A pair made of a carbon monovacancy and a silicon antisite on the carbon site (VC–SiC) in 4H-SiC [No. 186] (4H polytype, charge -1, spin 1/2, on the quasi-cubic site of C and the quasi-cubic site of C, about C1 symmetry, nucleus: Si with 3 C at 1.90 to 1.97 Å, with the most spin) was studied in DD-PBE0 on HSE06 geometries, where its site spin magnetisation (Voronoi-cell integration) equals 0.247 electrons.